At the DFT (PBEsol) level, RhAg3Cu4 in Pmm2 shows a formation enthalpy of 0.1 eV/atom.
At the r²SCAN+SOC level, Sc6Bi2SbTe3 in C2/m (-4.5% biaxial strain in the (001) plane) shows a calculated bandgap of 0.0 eV.
At the r2SCAN meta-GGA level, NbBi6O12 in R-3 shows a V/N of 15 Å^3/atom.
According to DFT (PBEsol), BeZnSeTe in R3m (remark: without LO-TO splitting) has a maximum zone-center phonon frequency (no LO-TO splitting) of 516 1/cm.